Simulation summary

crystal & system & method & remark & result \\
\hline
zinc blende GaN with Zr on 12.5% of the cation sites and compensating vacancies on 4.17% of the cation sites & stress-free, one quasi-random Ga40Zr6N48 cell & PBEsol & not checked against measurements & energy relative to the wurtzite phase 41.9 meV per formula unit \\
the reaction Al(N(CH3)2)2Cl* → Al(N(CH3)2)Cl* + N(CH3)2* on Al/Co-terminated CoAl(110) & - & RPBE//rev-vdW-DF2 & the barrier may be far too high, as the path may not begin at the reactant's lowest pose & activation barrier from the adsorbed reactant 0.82 eV; energy of the transition state relative to the gas-phase reactant -0.16 eV \\